First-principles data

[B3LYP-D4/C-PCM] the third transition state in the aqueous cleavage of the Al-O bond of Al(OH)2(H2O)-OAl(OH)2(H2O) (a cluster model of Al2O3) by H2O2 (keeping its O-O bond), 3 further explicit waters, etchant at 1 mol/L, a path on which the metal first binds the new group; at this point: Al-O breaks and H transfer: Al–O distance to the leaving group = 2.630 Å, imag. freq. (abs. value) = 109 cm^-1
[ωB97X-D3(BJ)] gas-phase protolysis Al(CH3CH(CH3)O)(CH3)2 + CH3OH → Al(CH3O)(CH3)2 + CH3CH(CH3)OH: distance between the Al and O atoms of the reacting bond in the first reactant = 1.70 Å, Mayer bond order in reactant 1 of the Al–O bond involved in the reaction = 1.14, Hirshfeld charge q_Al in reactant 1 = 0.61 e, H–O bond length (reacting bond, second reactant) = 0.96 Å, MBO(H–O) for the reacting bond in the second reactant = 0.98
[ωB97X-D3(BJ)] product complex of the gas-phase ligand exchange Rh(C2H4)2(acac) + AlCl3 → Rh(C2H4)2Cl + Al(acac)Cl2, singlet; acac: acetylacetonate: Al–O distance (bond formed in the reaction) = 1.82 Å, Mayer bond order (MBO) of the Al–O bond created during the reaction = 1.50
[ωB97X-D3(BJ)] product complex of the gas-phase ligand exchange Cu(dmap)2 + Al(CH3)2Cl → Cu(dmap)Cl + Al(dmap)(CH3)2, doublet; dmap: 1-dimethylamino-2-propoxide: Al–O distance (bond formed in the reaction) = 1.85 Å, Mayer bond order (MBO) of the Al–O bond created during the reaction = 0.88